Computed values

bare TiN(100), tricarbonyl(2,3-dimethylbutadiene)ruthenium adsorbed, 1.16 nm² cell
functional: r2SCAN+rVV10
shortest distance from the molecule's O to the surface's Ti: 2.14 Å
shortest distance from the molecule's C to the surface's Ti: 2.27 Å
elongation of the molecule's most stretched C-O bond on adsorption: 6 %
net Bader charge of the adsorbed molecule: -1.29 e